DFT results

| Compound | Symmetry | System | Method | Remark | Average of the 3 shortest interatomic distances from the Ba site [Å] |
|---|---|---|---|---|---|
| Ba2SiN2Cl2 | C2/m | at 2 GPa | PBE | doubtful | 2.718 |